Simulation summary

Formula & Symmetry & System & Functional & Result \\
\hline
Hg3Se2Te & Pmm2 & - & PET-OMat-S (machine-learned potential) & B$_{0}$ 38 GPa \\
HfSnSe$_{2}$Te$_{2}$ & P$\bar{3}$m1 & -2.4% uniaxial deformation along [0001] & r²SCAN+D3(BJ) & lowest zone-centre optic mode frequency (negative when imaginary) 25.14 cm-1 \\
Ba2LuPO6 & Fm-3m & - & HSE06 & m$_{e}$* 0.40 m0 \\
HfPd6Zn & P4/mmm & +1.5% biaxial strain in the (001) plane & r²SCAN+D3(BJ)-ATM & DOS within ~0.2 eV of E$_{F}$ 0.701 states/eV per atom; E$_{strained}$ − E$_{unstrained}$ 2.439 meV atom⁻¹; average in-plane normal stress (+ tensile, − compressive) 1.851 GPa \\
ScWN3 & Pmc21 & - & r2SCAN & reciprocal of the direction-averaged inverse hole effective mass 0.962 m0 \\
AgAlSiSe$_{4}$ & I$\bar{4}$ & +2% uniaxial deformation along [001] & PBEsol & ε$_{s}$ 9.8 \\
Zr4C2AsSe & P-6m2 & - & r2SCAN & average volume per atom 16.5 Å³ per atom \\
Cd2HgSTe2 & Imm2 & - & PBEsol & Voigt–Reuss–Hill shear modulus 14.02 GPa; polycrystalline Young's modulus (Hill) 38.22 GPa; VRH Poisson's ratio 0.363; polycrystalline longitudinal sound velocity 3.196 km/s; v$_{t}$ (polycrystal) 1.483 km/s; Debye temperature from elastic wave velocities 158.4 K \\